Q: What does GW (G0W0@r2SCAN) give for Pb6S2Te3Se in C2?
A: The theoretical band gap Eg is 0.85 eV.

Task: estimate the optB88-vdW result for Mg12CSe11 in R3 (far configuration).
Answer: net spin magnetic moment per cell 4 μB and max. atomic spin moment ms 1.257 μB

Task: estimate the DFT-r2SCAN result for a neutral Ni vacancy in TiCo2NiSi5 in P3m1 (36-atom cell, μi = μi(pure element)).
Answer: defect formation energy 2.80 eV

Task: estimate the DFT-r2SCAN result for a neutral Sn vacancy (next to 9 Mg and 3 Sn) in Mg4Sn3 in Immm (supercell of 35 atoms, under magnesium-rich conditions).
Answer: defect formation energy 0.53 eV

Task: estimate the DFT-PBEsol result for a neutral Hg vacancy (site 4 of 4) in MgHg4SeTe4 in Imm2 (30-atom cell, μi = μi(pure element)).
Answer: defect formation energy 1.80 eV

Q: What does optB88-vdW give for Sr3Pd6Sn3As2P in Fmm2 (remark: doubtful: it includes the strain energy of another functional's geometry)?
A: The alloy formation enthalpy from the I4mm parent compounds SrPd2SnP and SrPd2SnAs is -3.599 meV per atom.

Task: estimate the DFT-HSE06 result for a (110) slab of Y5RhAu4 in P4/mmm (thickness t = 9.9 Å) (remark: doubtful).
Answer: N(E) within ~0.2 eV of EF 0.597 states/eV per atom

Task: estimate the DFT (LDA) result for a neutral Cu-on-As antisite defect in K3Cu3As2 in R-3m (32-atom cell, μi = μi(pure element)) (remark: doubtful: it includes the strain energy of another functional's geometry).
Answer: defect formation energy 3.12 eV

Q: What does DFT-r2SCAN give for a (10-10) slab of CaAgBi in P6_3mc (thickness t = 8.3 Å)?
A: The average distance from each atom to its closest neighbor is 2.915 Å, the geometric slab thickness excluding atomic radii is 7.042 Å and the minimum distance between any two atoms is 2.772 Å.

Q: What does DFT-PBEsol give for the (010) surface of CsTlTeSe2 in C2/m (8.1 Å film)?
A: The ionisation energy is 3.90 eV.

Task: estimate the DFT-PBEsol result for LaPt6Ga4 in P-6m2.
Answer: N(E) within ~0.4 eV of EF 0.408 states/eV per atom

Q: What does rev-vdW-DF2 give for ZrSSe in Pnma (remark: doubtful: it includes the strain energy of another functional's geometry)?
A: The formation energy is -1.50 eV per atom.

Q: What does DFT-HSE06 give for BaRhPd2Ga4 in R-3m?
A: The theoretical band gap Eg is 0.00 eV.

Q: What does DFT-HSE06 give for S substituting for Te (site 1 of 5) in Cd5Zn2Se2Te5 in R3m (1 in 15)?
A: The theoretical largest energy gap near the Fermi level is 1.162 eV and the theoretical highest occupied to lowest unoccupied eigenvalue gap is 1.162 eV.

Task: estimate the DFT-HSE06 result for Ta2O5 in Pmmn.
Answer: theoretical largest energy gap near the Fermi level 3.789 eV and theoretical highest occupied to lowest unoccupied eigenvalue gap 3.789 eV
When Ta2O5 (phase not stated) is measured, the band gap is 4.0 eV.

Task: estimate the DFT-PBEsol result for a (101) slab of Fe8Si in I4/mmm (thickness t = 9.3 Å).
Answer: N(E) within ~0.2 eV of EF 1.027 states/eV per atom, electron spin polarization in an energy window around EF -22.65 % and max. atomic spin moment ms 2.706 μB

Task: estimate the DFT (LDA) result for a Pd substitutional on Ir (14-fold site) in Zr3Ir4 in R-3 (1/16 substitution) (remark: doubtful: it includes the strain energy of another functional's geometry).
Answer: ΔE_sub -0.30 eV

Task: estimate the PET-OMAD-S (machine-learned potential) result for a neutral C interstitial in Sc2TeSe in P-6m2 (48-atom cell, from the pure elements).
Answer: defect formation energy 1.93 eV

Task: estimate the DFT-PBEsol result for a Ga substitutional on Sn in SrCaNi4Sn2 in P-6m2 (1/8 substitution).
Answer: N(E) within ~0.4 eV of EF 0.660 states/eV per atom

Q: What does DFT (LDA) give for the (101) surface of NbNi in P4/mmm (13.2 Å film) (remark: doubtful: it includes the strain energy of another functional's geometry)?
A: The specific surface energy is 2.56 J/m^2.

Q: What does vdW-DF3-opt2 give for IrGaGe2 in Cmcm (remark: doubtful: it includes the strain energy of another functional's geometry)?
A: The formation energy is -0.21 eV per atom.

Q: What does r2SCAN+D3(BJ) give for an atomically thin sheet of ZrSn3S7Se in Pm (2-layer-thick film)?
A: The ionisation energy is 6.48 eV.

Q: What does HISS give for AuSn5Sb4 in I4/mmm?
A: The theoretical band gap Eg is 0.00 eV.

Task: estimate the DFT-HSE06 result for Co12NiPd3 in P-6m2 (remark: doubtful: it includes the strain energy of another functional's geometry).
Answer: formation energy -0.04 eV per atom